DFT results

When Mg2SiSe4 (space group Fd-3m) is calculated with r²SCAN, the harmonic average of the effective mass of holes over crystal directions is 0.594 mₑ, the Voigt–Reuss–Hill shear modulus is 35.58 GPa, the Young's modulus E in the Hill approximation is 90.69 GPa, the c11 is 102.4 GPa and the c12 is 49.35 GPa.
We ran LAK on BiSeI (bismuth selenoiodide) (space group No. 11) (-0.5% biaxial strain in the (100) plane) and found that its harmonic average of the effective mass of holes over crystal directions is 2.566 mₑ.
We ran EV93 on Mg2Hg3ZnS6 (space group P3m1) (at 2 GPa) and found that its harmonic average of the effective mass of holes over crystal directions is 0.478 mₑ.
When Rb2CaMgSb2 (space group P-4m2) (-1% uniaxial strain along [001]) is calculated with HSE (remark: doubtful), the harmonic average of the effective mass of holes over crystal directions is 0.804 mₑ.
We ran SOGGA11 on CBr3F3Ge (space group C2/m) and found that its harmonic average of the effective mass of holes over crystal directions is 2.712 mₑ.
When CsAlS₂ (space group No. 15) (-0.75% uniaxial strain along [010]) is calculated with HLE17 (remark: doubtful), the harmonic average of the effective mass of holes over crystal directions is 3.077 mₑ.
We ran r²SCAN on Xe (xenon) (space group No. 229) (+1.2% shear strain between [001] and [110]) (remark: doubtful) and found that its harmonic average of the effective mass of holes over crystal directions is 2.120 mₑ.
When LuAgO₂ (space group No. 194) is calculated with WC (remark: doubtful), the harmonic average of the effective mass of holes over crystal directions is 1.399 mₑ.
We ran SCC-DFTB+LJ (tight binding) on C34H22S4 (space group C2/m) (at 1 GPa) (remark: doubtful) and found that its harmonic average of the effective mass of holes over crystal directions is 3.034 mₑ.
We ran GGA-PBEsol on corundum-type Mg₄Ta₂O₉ (+1.5% biaxial strain in the (0001) plane) (remark: doubtful) and found that its harmonic average of the effective mass of holes over crystal directions is 2.747 mₑ.
We ran PBEsol+D3(BJ) on Ga4Se3S (space group Cm) (+1.5% shear strain between [010] and [100]) and found that its harmonic average of the effective mass of holes over crystal directions is 0.292 mₑ.
When CsNaZn2P2 (space group P4mm) is calculated with r²SCAN, the harmonic average of the effective mass of holes over crystal directions is 0.493 mₑ.
We ran DFT-LDA on Na₃TeF (space group No. 221) (+0.5% biaxial strain in the (001) plane) (remark: doubtful) and found that its harmonic average of the effective mass of holes over crystal directions is 0.731 mₑ.
When MgCd2Zn3Te6 (space group Cm) (-1.5% biaxial strain in the (010) plane) is calculated with GGA-PBEsol, the harmonic average of the effective mass of holes over crystal directions is 0.217 mₑ, the E_strain is 3.529 meV/atom and the avg. in-plane stress (+ = tension) is -1.155 GPa.
We ran rSCAN on BaSrGe4O6 (space group Amm2) and found that its harmonic average of the effective mass of holes over crystal directions is 0.485 mₑ.
When Cd₃Be₃Se₂Te₄ (space group No. 8) is calculated with r²SCAN, the harmonic average of the effective mass of holes over crystal directions is 0.383 mₑ.